DFT results

OH-terminated amorphous Al<sub>2</sub>O<sub>3</sub> (7.2 OH nm⁻²), C atom (bonded to 3 H and N; one of 8 alike) of intact adsorbed Zr(NMe2)4, adsorbate coverage of 0.45 per nm² by PBEsol ΔSCF on r2SCAN+rVV10 geometries (remark: its lab check passed, but had no case like this; one small patch, and a learned potential made the glass; the surface is metastable, as it has a lower form; at best metastable, as a reacted form is lower) => C 1s binding energy (referenced to the vacuum level of the adsorbate-free surface, calibrated to one measured line) 290.41 eV
bare (0001)-oriented titanium surface, C atom (in CO; bonded to O, and to 3 Ti of the surface) of the adsorbed product of the step CoCp(CO)2 → Co(C5H5)(CO)* + CO*, adsorbate coverage of 0.84 per nm² by RPBE ΔSCF on r2SCAN+rVV10 geometries (remark: its lab check passed, but had no case like this; the product may have lower forms) => E<sub>B</sub>(C 1s) (E<sub>F</sub> = 0, calibrated to one experimental line) 283.64 eV
hydroxylated (0001) surface of hexagonal La<sub>2</sub>O<sub>3</sub> with 10.0 OH groups per nm², C atom (bonded to 3 H and O) of intact adsorbed MeOH, adsorbate coverage of 0.83 per nm² by HSE06 ΔSCF on r2SCAN+rVV10 geometries (remark: its lab check passed, but had no case like this; one of several forms of this termination; the surface is metastable, as it has a lower form; a bond of the surface opens; a little less sure, as it converged slowly) => C 1s binding energy (referenced to the vacuum level of the adsorbate-free surface, calibrated to one measured line) 290.55 eV
AlN(10-10), with one NH2 on each top Al and one H on each top N, C atom (in C6H18N3Sn; bonded to 3 H and N; one of 6 alike) of the adsorbed product of the step N-H* + Sn(NMe2)4 → N-Sn(NMe2)3* + HNMe2, coverage 1.08 per nm² by PBEsol ΔSCF on r2SCAN+rVV10 geometries (remark: its lab check passed, but had no case like this; the product may have lower forms) => C 1s binding energy (referenced to the vacuum level of the adsorbate-free surface, calibrated to one measured line) 289.25 eV
F-terminated m-HfO<sub>2</sub>(-111) (18.3 F nm⁻²), C atom (bonded to 2 O and C) of intact adsorbed CF3COOH, adsorbate coverage of 0.76 per nm² by r2SCAN ΔSCF on r2SCAN+rVV10 geometries (remark: its lab check passed, but had no case like this; the surface is metastable, as it has a lower form; a bond of the surface opens; less sure, as electrons probably drifted into a level that the hole pulls down) => C 1s binding energy (referenced to the vacuum level of the adsorbate-free surface, calibrated to one measured line) 296.72 eV
bare Rh(111), C atom (in C5H7CuO2; bonded to O and 2 C; one of 2 alike) of the adsorbed product of the step Cu(acac)2 → Cu(acac)* + acac*, coverage 1.01 per nm² by PBEsol ΔSCF on r2SCAN+rVV10 geometries (remark: its lab check passed, but had no case like this; the product may have lower forms) => E<sub>B</sub>(C 1s) (E<sub>F</sub> = 0, calibrated to one experimental line) 285.93 eV
uncovered (111) face of In<sub>2</sub>O<sub>3</sub> in its bixbyite form, C atom (bonded to 2 H, C and S) of intact adsorbed EtSH, adsorbate coverage of 0.56 per nm² by HSE06 ΔSCF on r2SCAN+rVV10 geometries (remark: its lab check passed, but had no case like this; at best metastable, as a reacted form is lower) => C 1s binding energy (referenced to the vacuum level of the adsorbate-free surface, calibrated to one measured line) 291.33 eV
F-terminated Si(100)-(2×1) (one F per dimer atom), C atom (in C8H24N4Zr; bonded to 3 H and N; one of 8 alike) of reacted Zr(NMe2)4 (split into C4H12F2N2Zr (with F2 from the slab, with no bond to the surface) and 2 × C2H6N (on Si)), adsorbate coverage of 0.85 per nm² by PBEsol ΔSCF on r2SCAN+rVV10 geometries (remark: its lab check passed, but had no case like this; other products may be lower) => C 1s binding energy (referenced to the vacuum level of the adsorbate-free surface, calibrated to one measured line) 290.94 eV
clean c-TaN(100) with a distorted structure, C atom (bonded to H and 2 C, and to Ta of the surface; C-C 1.45 to 1.46 Å, C-surface Ta 2.36 Å; one of 2 alike) of intact adsorbed CoCp2, adsorbate coverage of 0.65 per nm² by PBEsol ΔSCF on r2SCAN+rVV10 geometries (remark: its lab check passed, but had no case like this; the thin slab distorts; the surface is metastable, as it has a lower form; partly dissociated, with a bond stretched by over 18%; the slab is probably too thin, so it may be 0.4 eV off) => E<sub>B</sub>(C 1s) (E<sub>F</sub> = 0, calibrated to one experimental line) 284.13 eV
bare (111)-oriented iridium surface, C atom (in C10H9Co2O4; bonded to O and Co, and to Ir of the surface; one of 2 alike) of reacted dicobalt hexacarbonyl tert-butylacetylene (split into C10H9Co2O4 (on Ir), 2 × CO (on Ir) and H (on Ir)), adsorbate coverage of 0.63 per nm² by r2SCAN ΔSCF on r2SCAN+rVV10 geometries (remark: its lab check passed, but had no case like this; other products may be lower) => E<sub>B</sub>(C 1s) (E<sub>F</sub> = 0, calibrated to one experimental line) 285.59 eV
bare TiO<sub>2</sub> anatase (101) surface, C atom (bonded to H and 2 C; one of 2 alike) of intact adsorbed thiophene, adsorbate coverage of 0.86 per nm² by PBEsol ΔSCF on r2SCAN+rVV10 geometries (remark: its lab check passed, but had no case like this) => C 1s binding energy (referenced to the vacuum level of the adsorbate-free surface, calibrated to one measured line) 290.03 eV
amorphous Si3N4 with 4.3 NH2 and 4.3 NH per nm², C atom (in a molecule with no bond to the surface; bonded to 3 C and Ru; one of 2 alike) of intact adsorbed Ru(EtCp)2, coverage 0.86 per nm² by r2SCAN ΔSCF on r2SCAN+rVV10 geometries (remark: its lab check passed, but had no case like this; one small patch, and a learned potential made the glass; the surface is metastable, as it has a lower form) => C 1s binding energy (referenced to the vacuum level of the adsorbate-free surface, calibrated to one measured line) 288.99 eV